Computed values

CCSD(T)//ωB97X-D3(BJ) gives the gas-phase dissociative electron attachment e⁻ + AsCl2(NHtBu) → AsCl2⁻ + NHtBu (remark: not checked against measurements; a ground state's spin is unsure) an E_th (thermochemical, 0 K) of 1.09 eV.
rev-vdW-DF2 gives CH3CH(CH3)NCH surface species on a NiAl(100) slab with aluminum termination a minimum adsorbate–surface C–Al distance of 2.04 Å, a minimum adsorbate–surface N–Al distance of 2.00 Å, a maximum C-N bond length within the adsorbate of 1.53 Å and a d_C–C of the adsorbed species of 1.53 Å.
r2SCAN+rVV10 gives a shorted capacitor of polar (Pca21) Hf0.5Zr0.5O2 (001) between Rh(110) electrodes (8 cation planes thick, ordered alloy, fcc Rh strained to fit the film, abrupt single-domain model, polarization counted from cubic fluorite, polarized from bottom to top, with one O moved from the film's outermost layer into the electrode at the bottom interface, one per 79 Å², neutral cell, planes counted from the interface that the polarization points away from) (remark: not checked against measurements; an electrode reconstructed; the defect may be spread over several sites) a local band energy relative to E_F in cation plane 1, with the defect minus without of -0.19 eV.
DFT-r2SCAN gives N substituting for O at the (100) twin boundary in monoclinic HfO2 (substituting for O 2.2 Å from the boundary plane, charge -1, one solute atom per 1.10 nm²) (remark: not checked against measurements; no finite-size charge correction) an E_seg vs. substitutional solute in bulk HfO2 (E_seg < 0: segregation favored) of 0.51 eV.
r2SCAN+rVV10 gives the band of the O-H stretch of weakly hydrogen-bonded OH bonded to B (one mode per cell) at the reacting site before the step B-O-H* + HfCl4 → B-O-HfCl3* + HCl (earlier: BCl3 binds at O-H and loses Cl as HCl, then H2O replaces the grafted group's Cl with OH, releasing HCl (twice)) on α-cristobalite SiO2(101) with 4.9 single silanols per nm² (1.6 nm² cell) (remark: such values missed their lab check in r2SCAN+rVV10) a vibrational frequency in the harmonic approximation of 3730 1/cm and a harmonic vibrational frequency upon H-to-D isotopic substitution of 2715 1/cm.
r2SCAN+rVV10//rev-vdW-DF2 predicts that the reaction MoH2(EtCp)2* + O* → MoH2(EtCp)* + cyclo[C(CH2CH3)(O)CHCHCHCH]* on Mo(110) precovered with 9.1 O per nm² (slab cell with a surface area of 1.75 nm²) (remark: the same calculation in rev-vdW-DF2 missed its lab check on clean surfaces' barriers; an adsorbate's ring lies on the surface, and has nearly left its metal; the barrier may be too low, as DFT didn't follow the whole path; DFT didn't follow the whole path) has an activation barrier with respect to the separately adsorbed reactants of 1.95 eV.
DFT-r2SCAN predicts that Os replacing Ti at the I_2 fault, (0001) plane, in Ti in P6_3/mmc (remark: this method probably overstates the magnetism) has a nearest-neighbor distance of Os on the site nearest the fault plane of 2.654 Å, a distance between Os and its closest neighboring atom, far from the fault of 2.586 Å and a relaxation volume far from the fault of -4.9 Å3.
DFT-r2SCAN gives an In atom (bonded to 5 O; to 6 O without the defect; 2.53 Å from the defect) at an O vacancy (charge +2; the missing O was bonded to 3 In and 1 Ga; nearest metals In at 2.4 Å, In at 2.5 Å, Ga at 2.7 Å, In at 2.7 Å and Ga at 3.2 Å) in a-In-Ga-O (cation ratio In:Ga = 1:1) (remark: not checked against measurements; a learned potential made the glass; the structure isn't a minimum in HSE06; without the cell's charged background, about 0.2 eV higher per unit of positive charge; with the core hole its sign may differ) an initial-state In 1s core-level binding energy shift relative to the In average in the defect-free film of -0.33 eV and a defect-induced initial-state shift in the In 1s binding energy of the same atom of 0.18 eV.
harmonic transition-state theory on optB88-vdW//rev-vdW-DF2 gives the reaction CH2C* → CHC* + H* on Mo/Si-terminated tetragonal MoSi2(110) (remark: the same calculation in rev-vdW-DF2 missed its lab check on barriers; a much lower path may exist) a log10 of the forward rate coefficient in s⁻¹ at 200 °C of -3.3, a log10 of the forward rate coefficient in s⁻¹ at 300 °C of -0.4, a log10 of the forward rate coefficient in s⁻¹ at 400 °C of 1.6 and a log10 of the site-normalized backward rate constant in s⁻¹ at unit coverages, 300 °C of 6.3.
r2SCAN on r2SCAN+rVV10 geometries predicts that the reaction Si-Si + CH3OH → Si-OCH3 + H-Si of one molecule with one Si-Si bond in amorphous H12Si108 (a-Si:H, 10 at.% H) (at one typical 2.29 Å bond, attacked Si bonded to 2 H and 2 Si, leaving Si bonded to 4 Si at 101°, 103° and 132° to the bond) (remark: barely checked against measurements; a learned potential made the glass; other bonds change too; some cells of the glass have a lower form; probably about 0.2 eV too low, to judge by coupled cluster on molecules; the highest of 2 saddles; the attacked bond doesn't fully break; a higher saddle may lie on the way) has a saddle-point energy (isolated molecule + pristine glass taken as zero) of 3.06 eV.
r2SCAN+rVV10 gives one H2 molecule on free-standing monolayer 1H-MoS2, one-ring hole (three Mo plus three S columns) (remark: r2SCAN+rVV10 missed its lab check on the few such cases measured; the empty sheet may be in a higher spin state; one such state, which may not be the lowest) an energy with respect to the free gas in the chemisorbed configuration of -0.69 eV.
PBE0-D3(BJ)//ωB97X-D3(BJ) predicts that the pre-reaction complex of the gas-phase ligand exchange Ta(CH3)2Br3 + Al(CH3)3 → Ta(CH3)3Br2 + Al(CH3)2Br (2S+1 = 1) (remark: not checked against measurements) has an enthalpy minus the summed enthalpies of the isolated reactants, all at 298 K of -32.3 kJ/mol.